DFT results

the gas-phase oxidative addition PtCl2(CO)2 + SiH4 → PtH(SiH3)Cl2(CO)2 was studied in ωB97X-D3(BJ), where its S(products) − S(reactants) at 298 K and 1 bar equals -124.4 J/(mol K) and its ZPE correction to ΔH_rxn equals 6.7 kJ/mol. Within ωB97X-D3(BJ), gas-phase protolytic ligand exchange between RhCl(CO)2 and (CH3)3CNH2 forming Rh((CH3)3CNH)(CO)2 and HCl is found to have a S(products) − S(reactants) at 298 K and 1 bar of -30.4 J/(mol K) and a ZPE correction to ΔH_rxn of -12.5 kJ/mol. Within ωB97X-D3(BJ), the gas-phase addition reaction of OsO4 with HCHO giving OsO2(HCOO)(OH) is found to have a S(products) − S(reactants) at 298 K and 1 bar of -134.8 J/(mol K) and a ZPE correction to ΔH_rxn of 13.1 kJ/mol. the gas-phase reaction MoH2Cp2 + SiH3NHSiH3 → MoH(N(SiH3)2)Cp2 + H2 (second reactant: a molecular model of an imide bridge; surface modeled: silicon nitride) was studied in ωB97X-D3(BJ), where its S(products) − S(reactants) at 298 K and 1 bar equals -82.6 J/(mol K) and its ZPE correction to ΔH_rxn equals -13.7 kJ/mol. the gas-phase oxygen atom transfer reaction PtCl2(CO) + N2O → PtOCl2(CO) + N2 was studied in ωB97X-D3(BJ), where its S(products) − S(reactants) at 298 K and 1 bar equals 9.9 J/(mol K) and its ZPE correction to ΔH_rxn equals -9.0 kJ/mol. the reaction of WOF4 with HCl to form WOClF3 and HF in the gas phase was studied in ωB97X-D3(BJ), where its S(products) − S(reactants) at 298 K and 1 bar equals 9.3 J/(mol K) and its ZPE correction to ΔH_rxn equals 3.9 kJ/mol. Within ωB97X-D3(BJ), the abstraction reaction TiBr4 + SiH3 → TiBr3 + SiH3Br in the gas phase is found to have a S(products) − S(reactants) at 298 K and 1 bar of 20.7 J/(mol K) and a ZPE correction to ΔH_rxn of 8.3 kJ/mol. Within ωB97X-D3(BJ), the gas-phase oxidative addition Pt(CH3)2(cod) + Si2H6 → Pt(SiH3)2(CH3)2(cod) (cod: 1,5-cyclooctadiene) is found to have a S(products) − S(reactants) at 298 K and 1 bar of -190.9 J/(mol K) and a ZPE correction to ΔH_rxn of 16.6 kJ/mol. the abstraction reaction Ga(C2H5)3 + OH → Ga(C2H4)(C2H5)2 + H2O in the gas phase was studied in ωB97X-D3(BJ), where its S(products) − S(reactants) at 298 K and 1 bar equals 3.0 J/(mol K) and its ZPE correction to ΔH_rxn equals 1.9 kJ/mol. Within ωB97X-D3(BJ), the gas-phase protolysis TaI5 + HCl → TaClI4 + HI is found to have a S(products) − S(reactants) at 298 K and 1 bar of 11.0 J/(mol K) and a ZPE correction to ΔH_rxn of -1.9 kJ/mol. the gas-phase reaction SiCl(CH3)3 + Si(NH2)(OSiH3)3 → Si(CH3)3(NH2) + SiCl(OSiH3)3 (second reactant: a molecular model of an amino group on oxide; surface modeled: silicon oxynitride) was studied in ωB97X-D3(BJ), where its S(products) − S(reactants) at 298 K and 1 bar equals 18.7 J/(mol K) and its ZPE correction to ΔH_rxn equals -1.7 kJ/mol. the gas-phase reaction Si(CH3)2(N(CH3)2)2 + Si(OH)(CH3)(OSiH3)2 → Si(CH3)(OSiH3)2(OSi(CH3)2(N(CH3)2)) + HN(CH3)2 (second reactant: a molecular model of a silanol beside a methyl; surface modeled: a low-k organosilicate) was studied in ωB97X-D3(BJ), where its S(products) − S(reactants) at 298 K and 1 bar equals -49.7 J/(mol K) and its ZPE correction to ΔH_rxn equals 8.4 kJ/mol.